DFT results

When Be on Ga's site next to Si on Ga's site in beta-Ga2O3 (space group C2/m) (charge +1, spin 1/2, on the Ga site with 4 O at a mean 1.84 Å and the Ga site with 4 O at a mean 1.84 Å, about Cs symmetry, nucleus: Ga with 4 O at 1.83 to 1.87 Å, 3.37 Å from the atom with the most spin, mean of 2 alike) is calculated with HSE06 (remark: the isotropic part lacks core polarization), the isotropic hyperfine parameter a(⁶⁹Ga) is -2.85 MHz and the b(⁶⁹Ga) (axial hf term, A∥ = a + 2b) is 0.42 MHz.
When As on N's site next to Be on Ga's site in wurtzite GaN (space group P63mc) (charge 0, spin 1/2, about Cs symmetry, nucleus: Ga with 3 N at 1.92 to 1.93 Å and 1 As at 2.30 Å, 2.3 Å from the atom with the most spin) is calculated with r2SCAN on HSE06 geometries (remark: the isotropic part lacks core polarization; in a test radical the isotropic part was over 25% off the all-electron value), the isotropic hyperfine parameter a(⁶⁹Ga) is -39.2 MHz and the b(⁶⁹Ga) (axial hf term, A∥ = a + 2b) is 4.55 MHz.
When the gallium-gallium pair (Ga_As–Ga_As) in zincblende GaAs (space group F-43m) (charge -1, spin 1/2, about C1 symmetry, nucleus: Ga with 4 Ga at 2.39 to 2.55 Å, part of the defect and with the most spin) is calculated with r2SCAN on HSE06 geometries (remark: sensitive to the k-mesh; rough, as it's sensitive to the k-mesh; the isotropic part lacks core polarization; in a test radical the isotropic part was over 25% off the all-electron value), the isotropic hyperfine parameter a(⁶⁹Ga) is -101 MHz and the b(⁶⁹Ga) (axial hf term, A∥ = a + 2b) is 66.8 MHz.
When Mg on Ga's site next to O on P's site in zinc-blende GaP (space group F-43m) (charge -1, spin 1/2, about Cs symmetry, nucleus: Ga with 3 P at 2.36 to 2.38 Å, with the most spin) is calculated with r2SCAN on HSE06 geometries (remark: the isotropic part lacks core polarization; in a test radical the isotropic part was over 25% off the all-electron value), the isotropic hyperfine parameter a(⁶⁹Ga) is 1869 MHz and the b(⁶⁹Ga) (axial hf term, A∥ = a + 2b) is 86.7 MHz.